Simulation summary

Calculations on Pt substituting for Pd (11-fold site) in ZrPd6Si4 (P-6m2) (1 in 36) with SCAN+rVV10 (remark: doubtful: it includes the strain energy of another functional's geometry) yield a substitution energy of -0.32 eV. Calculations on monoclinic CsTaP2O8 (C2/m) with HSE06 yield a formation energy of -2.66 eV/atom. Calculations on tetragonal Ca2CdSbBr3 (P4/mmm) with r2SCAN (remark: doubtful: the cell and its end members may not have kept one structure) yield an energy of mixing from Ca3SbBr3 and Cd3SbBr3 in the Pm-3m structure of -15.17 meV/atom. Calculations on the (001) surface of HT-TiPtGe (Pnma) (3.7 Å film) with PBEsol yield a work function of 4.02 eV. With HSE06, we obtain for a (111)-oriented slab of Pd2Ni6N (≈8-Å-thick layer, indices in the ordered crystal's lattice basis) a work function of 5.13 eV. Calculations on the point defect V_Mo^0 (next to 3 Al, 10 Mo and 1 Ti) in monoclinic TiMo6Al (C2/m) (supercell of 24 atoms) with r2SCAN+rVV10 yield a density of states within about 0.4 eV of the Fermi level of 0.749 states/eV per atom. Calculations on cubic ScTiIrCo (F-43m) with r2SCAN yield a density of states within about 0.4 eV of the Fermi level of 0.420 states/eV per atom, a spin polarisation near the Fermi level of 57.51 % and a largest spin moment on one atom of 1.519 μB. Calculations on a 2D slab of monoclinic ordered Hf0.5Zr0.25Ti0.25Se2 (C2/m) (number of layers: 2) with r2SCAN+D3(BJ) yield an ionization energy of 5.80 eV. With PBEsol, we obtain for cubic Li3TeF (Pm-3m) a lattice constant a of 4.166 Å, a density of 3.844 g/cm³, a mean distance to the nearest neighbour of 2.256 Å and a mean distance from Li to its 2 nearest neighbours of 2.083 Å. Calculations on tetragonal ordered Si0.5Ge0.5 (P-4m2) with HSE06 yield a lattice constant a of 3.927 Å and a lattice constant c of 11.11 Å. Calculations on the (110) surface of Ti3Fe2Ga (P4/mmm) (8.2 Å film) with rMS-RPBEl yield a work function of 4.22 eV. With PET-OMAD-S (machine-learned potential), we obtain for the point defect V_As^0 (site 1 of 3) in orthorhombic ordered In0.5Ga0.5As0.5Sb0.5 (Pmm2) (supercell size: 24 atoms, reference: pure elements) a formation energy of 1.98 eV. With HSE06, we obtain for the tetragonal Hf3Mn2Fe(101) surface (P4/mmm) (t_film = 11.8 Å) (remark: doubtful) a work function of 3.14 eV. Calculations on orthorhombic Fe6CrMo2Mn3 (Immm) with r2SCAN (remark: doubtful) yield a volume of 12.5 Å³/atom. Calculations on the tetragonal HfMn2P2(100) surface (I4/mmm) (t_film = 5.7 Å) with r2SCAN+rVV10 (remark: doubtful: it includes the strain energy of another functional's geometry) yield a surface energy of 2.21 J/m2. With HSE12s, we obtain for a (001)-oriented slab of Se (around 11 angstroms thick, outermost selenium swapped out for sulfur) a work function of 4.91 eV. Calculations on monoclinic ordered HfSe1.5Te0.5 (Pm) with r2SCAN+D3(BJ) yield a volume of 26.9 Å³/atom. With PBEsol, we obtain for the (110) surface of Ti2WNi (P4/mmm) (6.6 Å film) a surface energy of 2.55 J/m2. With r2SCAN, we obtain for the tetragonal Mn3Fe4(100) surface (I4mm) (t_film = 3.7 Å) (remark: doubtful) a work function of 3.93 eV. With HSE06, we obtain for orthorhombic Cr4AgZnTe4Se4 (Imm2) (remark: doubtful: it includes the strain energy of another functional's geometry) an energy of mixing from Cr4AgZnTe8 and Cr4AgZnSe8 in the F-43m structure of 18.62 meV/atom. Calculations on tetragonal V4Pt5Au (P4/mmm) with PBEsol (remark: without LO-TO splitting) yield a highest zone-center phonon frequency of 316 cm-1. Experimentally, bulk Zn2SiO4 (willemite, R-3) has a band gap of 5.4 eV. With BEEF-vdW, we obtain for the tetragonal Zn2SiO4(101) surface (I-42m) (t_film = 4.0 Å) a calculated band gap of 2.58 eV. Calculations on the point defect V_N^0 (site 2 of 8) in monoclinic ordered Sc0.375Ga0.125Al0.5N (Cm) (supercell of 32 atoms) with HSE06 (remark: doubtful) yield a calculated widest gap near the Fermi level of 1.101 eV, a net spin moment of the cell of 0.333 μB and a largest spin moment on one atom of 0.026 μB. Calculations on monoclinic TaW2S4Se2 (Cm) with PET-OMat-S (machine-learned potential) (remark: doubtful: it includes the strain energy of another functional's geometry) yield a formation energy of -0.80 eV/atom.